Simulation summary

| crystal | symmetry | system | theory | result |
|---|---|---|---|---|
| trigonal Bi4Y5K4Se2 | #164 | (0001)-oriented surface | r²SCAN+rVV10 | surface energy σ 0.19 J/m² |
| monoclinic In2Mg5Li2O9 | #8 | - | r²SCAN+rVV10 | ΔE_f -2.55 eV atom⁻¹ |
| IrSiP3 | Pc | - | r²SCAN | K_0 163 GPa |
| tetragonal TiTe4 | #124 | H interstitial | r²SCAN | binding energy of an extra hydrogen atom to the host lattice -0.78 eV; volume occupied by a single inserted H atom 6.0 Å^3; M_tot(host cell + one H atom) − M_tot(host cell) 0.00 μ_B |
| KBaMgMn2As3 | P4/nmm | - | r²SCAN+rVV10 | calculated band gap E_g 0.85 eV |
| tetragonal MoTa2Si | #133 | - | r²SCAN | V/N 16.1 Å^3/atom |
| ReRh | Pnma | no spin | r²SCAN | ΔE_f -0.18 eV atom⁻¹ |
| TiW2Au | P4/nmm | (001) surface, sites: 2 | the study of adsorption in the RPA (on RPBE's orbitals and structures) | E_top − E_other for CO (RPA, most favorable other site) -0.15 eV |
| cubic AlRu2Si | #225 | - | r²SCAN, from the Fermi surface | direction-averaged plasma frequency 6.69 eV |
| orthorhombic Au2Pd | #71 | - | r²SCAN | D_calc 16.69 g/cm^3; energy relative to competing phases 4 meV atom⁻¹; cohesive energy of the solid 3.75 eV atom⁻¹; total density of states (TDOS) at E_F 0.30 per eV per atom |
| orthorhombic HgBa2Se2 | #63 | (001)-oriented surface | r²SCAN | surface energy σ 0.12 J/m² |
| monoclinic Zr3PbC2Bi | #10 | - | r²SCAN | ΔE_f -0.75 eV atom⁻¹ |
| Sc2TiWN5H | P1 | - | r²SCAN | rigidity modulus 145 GPa; Young's modulus 353 GPa |
| Ba2FeS4 | P-1 | - | r²SCAN+rVV10 | V/N 26.6 Å^3/atom |
| rhombohedral Nb2Zr2SrBa3O12 | #148 | neutral Zr vacancy | r²SCAN | net moment change per monovacancy (ΔM_vac) 0.00 μ_B |
| monoclinic ZrEu4N4 | #12 | (001)-oriented surface | r²SCAN | surface energy σ 0.50 J/m² |
| CuScW2O8 | C2/c | - | r²SCAN | calculated band gap E_g 0.94 eV |
| rhombohedral Ti5Si | #155 | - | r²SCAN | rigidity modulus 53 GPa; Young's modulus 140 GPa |
| triclinic Ga2Zn3RhNi6 | #1 | (-221)-oriented surface, without spin polarization | r²SCAN | surface energy σ 1.69 J/m² |
| AgBS2 | I-42d | - | r²SCAN+rVV10 | D_calc 4.76 g/cm^3; cohesive energy of the solid 4.25 eV atom⁻¹ |
| KCu4Sn2 | R-3m | - | r²SCAN+rVV10 | mean specific surface energy of the Wulff polyhedron 0.79 J/m²; percentage area of the main crystallographic form in the equilibrium habit 35 %; equilibrium crystal shape (ECS) flatness 1.55; elongation of the equilibrium crystal shape 1; sphericity of the Wulff shape 0.92; ΔE_f (5 nm particle) 0.078 eV atom⁻¹ |
| triclinic PbCa14Ge17O48 | #1 | - | r²SCAN | D_calc 4.70 g/cm^3; cohesive energy of the solid 5.33 eV atom⁻¹ |
| tetragonal CoTaTi | #107 | - | GGA-PBEsol | ΔE_f -0.22 eV atom⁻¹ |
| triclinic Mg14Ge17N32 | #1 | - | HSE | calculated band gap E_g 3.26 eV |
| orthorhombic Al2BeSiN4 | #33 | - | r²SCAN | rigidity modulus 151 GPa; Young's modulus 369 GPa |
| monoclinic Be8Zn2Se7S3 | #3 | - | r²SCAN+rVV10 | ΔE_f -0.98 eV atom⁻¹ |
| rhombohedral Cu3LaS3 | #148 | (2-1-13)-oriented surface | r²SCAN+rVV10 | ionization potential 4.01 eV |
| Ru2Hg2O7 pyrochlore | - | - | r²SCAN | maximum local magnetic moment 1.30 μ_B; volume magnetization μ_0M 0.00 T; energetic preference for ferromagnetism over the lowest-lying alternative ordering -119 meV per magnetic atom |
| TaSeBr | Pmn21 | - | vdW-DF-cx | V/N 23.1 Å^3/atom |
| Th3Si4 | Immm | (101) surface | r²SCAN | surface energy σ 1.10 J/m² |
| cubic In4IrRh3 | #229 | - | r²SCAN+rVV10 | ΔE_f -0.43 eV atom⁻¹ |
| rhombohedral TaCo20Se42 | #148 | - | r²SCAN+rVV10 | K_0 62 GPa |